{"formula": "Y4RuIr2", "sg": "R-3m", "xc": "r2SCAN+D3(BJ)", "electronic DOS in a window of about ±0.4 eV centered on the Fermi energy [states/eV per atom]": 0.507}
{"formula": "samarium cobalt boride SmCo2B2", "sg": "I4/mmm", "xc": "LDA+U+SOC", "net magnetization [μB per atom]": 1.04}
{"formula": "Rh-In compound RhIn2", "sg": "P4/mmm", "case": "Ru(Rh), 1 in 8", "xc": "HSE06", "remark": "doubtful: it includes the strain energy of another functional's geometry", "substitutional energy [eV]": 0.86}
{"formula": "γ-nickel orthosilicate", "case": "Pd(Ni), 1 in 8", "xc": "PBEsol", "maximum spin magnetic moment on a single atom [Bohr magnetons]": 1.579}